crystal & case & method & remark & quadrupole coupling C_Q of ¹⁷O [MHz] & field-gradient asymmetry η \\
\hline
InGaZnO$_{4}$ (amorphous, quench rate = 3 K/ps) & O atom (of a hydroxyl; neighbours Ga at 1.84 Å (which has 4 O), Ga at 1.99 Å (3 O); H at 1.017 Å; 1.02 Å from the defect) at interstitial H (charge -1; as a hydroxyl; nearest metals Ga at 2.4 Å, Ga at 2.4 Å, Zn at 2.5 Å, In at 3.1 Å and In at 3.2 Å) & LAK on r2SCAN geometries & such values missed their lab check; a learned potential made the glass; metals trap two of the electrons, and in HSE06 such forms are almost never as stable as charge +1; includes a lasting rearrangement of the glass & 4.54 & 0.81 \\